Simulation summary

orthorhombic Cd2SiO4 (cadmium orthosilicate) (Pnma, orthorhombic), (1 0 0) slab
functional: r2SCAN meta-GGA
surface formation energy: 0.79 J/m²

trigonal BaCu2SnS4 (barium copper tin sulfide) (P3_121, trigonal), (10-11) slab
functional: r2SCAN+rVV10
remark: may be polar
surface formation energy: 0.65 J/m²

monoclinic La3PdRh (P2_1/c, monoclinic), (0 0 1) slab
functional: r2SCAN meta-GGA
remark: perhaps lowered by a distortion
surface formation energy: 0.79 J/m²

LaNi4Cu (P-6m2), (21-30) surface
functional: r2SCAN meta-GGA
surface formation energy: 1.83 J/m²

orthorhombic Sb2SrZn (Pnma, orthorhombic), (2 1 0) slab
functional: r2SCAN meta-GGA
surface formation energy: 0.46 J/m²

orthorhombic Fe5Pt (Cmmm, orthorhombic), (2 0 1) slab
functional: r2SCAN meta-GGA
surface formation energy: 2.49 J/m²

monoclinic Nb3NiSi3 (C2/m, monoclinic), (1 0 -1) slab, nonmagnetic calculation
functional: r2SCAN meta-GGA
surface formation energy: 2.31 J/m²

tetragonal ErRh2Si2 (I4/mmm, tetragonal), (1 0 3) slab
functional: r2SCAN meta-GGA
surface formation energy: 1.77 J/m²

monoclinic strontium metaniobate, (1 0 -1) slab
functional: r2SCAN meta-GGA
surface formation energy: 1.02 J/m²

rhombohedral Br2Nd2S (R-3m, rhombohedral), (0001) slab
functional: r2SCAN+rVV10
surface formation energy: 0.12 J/m²

orthorhombic CaO3Zn2 (Cmc2_1, orthorhombic), (1 0 0) slab
functional: r2SCAN meta-GGA
surface formation energy: 1.07 J/m²

trigonal CNbV (P3m1, trigonal), (01-12) slab
functional: r2SCAN meta-GGA
surface formation energy: 2.67 J/m²

Y4Pd3Al16 (P4/mmm), (203) surface
functional: r2SCAN meta-GGA
surface formation energy: 1.37 J/m²

orthorhombic AlIr4Sc3 (Pmmm, orthorhombic), (1 1 1) slab
functional: r2SCAN meta-GGA
surface formation energy: 2.20 J/m²

monoclinic MgS7Y4 (Cm, monoclinic), (2 0 1) slab
functional: r2SCAN+rVV10
surface formation energy: 0.99 J/m²

tetragonal HgTh2 (I4/mcm, tetragonal), (1 1 2) slab
functional: r2SCAN+rVV10
surface formation energy: 1.33 J/m²

rhombohedral S6Ti3V (R-3, rhombohedral), (11-26) slab
functional: r2SCAN meta-GGA
surface formation energy: 0.65 J/m²

bismuth iridate pyrochlore, (1 0 0) slab
functional: r2SCAN meta-GGA
surface formation energy: 1.31 J/m²

rhombohedral NZr3 (R-3c, rhombohedral), (11-23) slab
functional: r2SCAN meta-GGA
surface formation energy: 1.84 J/m²

ZrRh6Ge4 (P-6m2), (30-31) surface
functional: r2SCAN meta-GGA
surface formation energy: 1.73 J/m²

tetragonal Ag2CaGe2 (I4/mmm, tetragonal), (1 1 2) slab
functional: DFT (PBEsol)
surface formation energy: 0.86 J/m²

orthorhombic CoGa4Sr (Pmma, orthorhombic), (0 1 2) slab, nonmagnetic calculation
functional: r2SCAN meta-GGA
surface formation energy: 0.99 J/m²

MnP-type WP (Pnma), (102) surface
functional: DFT (PBEsol)
surface formation energy: 2.27 J/m²

Fe3Co7 (P4/mmm), (105) surface
functional: r2SCAN meta-GGA
surface formation energy: 2.61 J/m²

monoclinic BiO5RbSr2 (P2_1/c, monoclinic), (1 0 0) slab
functional: r2SCAN+rVV10
surface formation energy: 0.73 J/m²

Si2TeSe (Pm), (011) surface
functional: r2SCAN+rVV10
surface formation energy: 0.33 J/m²

hexagonal GeMn2 (P6_3/mmc, hexagonal), (0001) slab
functional: r2SCAN meta-GGA
surface formation energy: 1.25 J/m²

tetragonal N3Ti2Y (I4/mmm, tetragonal), (1 1 0) slab
functional: r2SCAN meta-GGA
surface formation energy: 0.73 J/m²

NaCl-type lanthanum monoxide, (2 1 1) slab
functional: r2SCAN meta-GGA
surface formation energy: 1.14 J/m²

monoclinic CaF6Mg2 (C2/m, monoclinic), (0 1 0) slab
functional: r2SCAN meta-GGA
surface formation energy: 0.69 J/m²

Ca4RhIn (P-1), (1-20) surface
functional: r2SCAN meta-GGA
surface formation energy: 0.70 J/m²

Hg2BeTe3 (Cc), (101) surface
functional: r2SCAN+rVV10
surface formation energy: 0.33 J/m²